DFT results

[r2SCAN ΔSCF on r2SCAN+rVV10 geometries] β-Si3N4(0001) with 6.0 F and 6.0 NH per nm², C atom (in C4H10Al; bonded to 2 H, C and Al; one of 2 alike) of reacted AlEt3 (split into C4H10AlF (with F from the slab, on F) and C2H5 (on Si)), coverage 0.67 × 10¹⁴ cm⁻² (remark: not checked against measurements; other products may be lower): C 1s BE shift from C bound to 2 H, C and Al in gas-phase TEAl = -0.79 eV, initial-state effect on the C 1s BE shift, referenced to C with 2 H, C and Al neighbours in gas-phase triethylaluminium = -0.07 eV, core-hole screening contribution to the C 1s BE shift, referenced to C bonded to 2 H, C and Al in gaseous Al(C2H5)3 = -0.72 eV
[r2SCAN ΔSCF on r2SCAN+rVV10 geometries] monoclinic ZrO2(-111) hydroxylated to 4.5 bridged OH groups/nm², C atom (in C6H18N3O3Zr; bonded to 3 H and N; one of 5 alike) of the adsorbed product of the step O-Zr(NMe2)3* + O3 → O-Zr(NMe2)2(NMeCH2-OOOH)* (earlier: Zr(NMe2)4 binds at O-H and loses NMe2 as HNMe2), coverage 0.75 × 10¹⁴ cm⁻² (remark: not checked against measurements; the product may have lower forms): C 1s core-level shift (CLS) vs. gas-phase Zr(NMe2)4 C bonded to 3 H and N, mean of 8 alike atoms = -0.44 eV, initial-state part of the C 1s shift (relative to C bonded to 3 H and N in gaseous Zr(NMe2)4, a mean over 8 such atoms) = 0.42 eV, final-state (screening) part of the C 1s shift relative to C bonded to 3 H and N in gaseous Zr(NMe2)4, a mean over 8 such atoms = -0.86 eV
[PBEsol ΔSCF on r2SCAN+rVV10 geometries] chlorinated (0001) surface of α-Al2O3 carrying 5.1 terminal (singly bonded) Cl and 5.1 bridging OH per nm², C atom (in C4H13N2Si; bonded to 3 H and N; C-N 1.45 Å; one of 2 alike) of the adsorbed product of the step O-H* + SiH(NMe2)3 → O-SiH(NMe2)2* + HNMe2, coverage 0.73 × 10¹⁴ cm⁻² (remark: not checked against measurements; the product may have lower forms): ΔBE(C 1s) vs. C bonded to 3 H and N in SiH(NMe2)3(g) = 0.83 eV
[r2SCAN ΔSCF on r2SCAN+rVV10 geometries] hydroxylated monoclinic HfO2(-111), with 2.3 terminal OH, 2.3 bridging OH and 2.3 H2O per nm², C atom (in C5H7O2; bonded to 3 H and C; C-C 1.50 Å) of reacted acetylacetone (enol) (split into C5H7O2 (on Hf) and H (on O)), coverage 0.76 per nm² (remark: not checked against measurements; other products may be lower): carbon 1s core-electron binding energy shift (ΔCEBE) relative to the C site bonded to 3 H and one C in gaseous H(acac), 1.49 Å from its non-hydrogen neighbor = -0.87 eV, initial-state part of the C 1s shift (relative to C bonded to 3 H and C in gaseous Hacac, 1.49 Å from its heavy neighbour) = 0.07 eV, final-state (screening) part of the C 1s shift (relative to C bonded to 3 H and C in gaseous Hacac, 1.49 Å from its heavy neighbour) = -0.94 eV